First-principles data

1. MoNi<sub>2</sub>Si<sub>2</sub> in R-3m, #166: r²SCAN (remark: the magnetic order is undecided) maximum atomic magnetic moment μ<sub>max</sub> 0.22 Bohr magnetons, magnetisation μ<sub>0M</sub> 0.05 T, absolute DOS spin polarization at E<sub>F</sub> 26 %, magnetic energy difference ΔE = E<sub>other</sub> − E<sub>FM</sub> (lowest-energy other order) 2 meV per magnetic atom
2. CuV<sub>2</sub>O<sub>5</sub> in Pmmn, #59: r2SCAN+U maximum atomic magnetic moment μ<sub>max</sub> 0.41 Bohr magnetons, magnetisation μ<sub>0M</sub> 0.00 T, magnetic energy difference ΔE = E<sub>other</sub> − E<sub>FM</sub> (lowest-energy other order) -6 meV per magnetic atom